Calculated properties

r2SCAN+rVV10 run on ZrSn2O6 [#162] finished: ΔHf = -2.47 eV per atom
PBE run on C14 ZrAl2 [#194], wavelength: 250, thickness: 10 finished: plasma energy (minimum over polarisation directions) = 2.09 eV, reflectance R at λ = 250 nm = 58 %, plasmonic figure of merit −ε′/ε″ at 250 nm = 0.56, L* = 79, a* (redness/greenness) = 0.00, colour coordinate b* = 1